Calculated properties

DFT-PBEsol predicts that PtPd<sub>2</sub>NiSi<sub>4</sub> in Pm, monoclinic (+2% [010] uniaxial strain) has a cell parameter a of 5.422 Å, a lattice parameter b of 3.542 Å, a lattice constant c of 5.847 Å, a calculated density of 8.561 g cm⁻³, an average nearest-neighbour interatomic distance of 2.373 Å and a shortest center-to-vertex distance in the Pt coordination polyhedron of 2.355 Å.
rSCAN gives ordered W<sub>0.5</sub>Mo<sub>1.5</sub>N in Imm2, orthorhombic a DOS within ~0.4 eV of E<sub>F</sub> of 0.555 states/eV per atom.